tetragonal Ru4 Sc2 Ta1 Zr1 in P4/mmm, #123 / r2SCAN / magnetization M: 0.00 μB/atom
tetragonal Mo7 Sn1 Tc2 in P4/nmm, #129 / r²SCAN+rVV10 / magnetization M: 0.00 μB/atom
triclinic F12 Pd1 V2 in P$\bar{1}$, #2 / r²SCAN+U+rVV10 / magnetization M: 0.00 μB/atom
Nb7Mo4ReO32 in P1 / HSE06 / magnetization M: 0.00 μB/atom
BiInSn6Te8 in P42/mmc / r2SCAN / magnetization M: 0.00 μB/atom
tetragonal Pt7 Te1 in I4/mmm, #139 / r²SCAN+rVV10 / magnetization M: 0.00 μB/atom
tetragonal Na1 Se4 Sn1 Sr4 in I$\bar{4}$, #82 / r2SCAN / magnetization M: 0.00 μB/atom
CaTi2O5 in Pnma / HSE06 / magnetization M: 0.00 μB/atom
Ge3Mo2O12 in P2/m / r²SCAN+rVV10 / magnetization M: 0.00 μB/atom
rhombohedral Cu1 Ir1 in R$\bar{3}$m, #166 / r2SCAN (remark: the magnetic order is undecided) / magnetization M: 0.15 μB/atom
monoclinic Ca1 H2 O4 Sr1 in P2/m, #10 / r2SCAN / magnetization M: 0.00 μB/atom
triclinic Ge3 Hg1 I12 Zn2 in P1, #1 / r2SCAN / magnetization M: 0.00 μB/atom
tetragonal Cu2 Na1 O12 Ta4 in P$\bar{4}$m2, #115 / r2SCAN / magnetization M: 0.05 μB/atom
trigonal S1 Te1 in P3$_{2}$21, #154 / r²SCAN+rVV10 / magnetization M: 0.00 μB/atom
tetragonal Bi1 Nb6 Te1 in P4mm, #99 / r2SCAN / magnetization M: 0.00 μB/atom
trigonal Cu1 P2 Sr3 in P3m1, #156 / r²SCAN+rVV10 / magnetization M: 0.00 μB/atom